Computed values

Compound  Case  Functional  Remark  Binding energy E_b of the hafnium 4f7/2 level with respect to the vacuum level of the surface without adsorbates (calibrated to one measured line) [eV]
hydroxyl-covered monoclinic HfO2(001) with a bridging OH density of 7.6 × 10¹⁴ cm⁻²  surface Hf atom (bonded to 6 O, and to C of the adsorbate; 1.1 Å below the adsorbate-free surface's top heavy atom) beside intact adsorbed CO, adsorption density 0.95 nm⁻²  PBEsol ΔSCF on r2SCAN+rVV10 geometries  its lab check passed, but had no case like this; its calibration, in a metal, may not carry over; less sure for a transition metal in a compound  21.05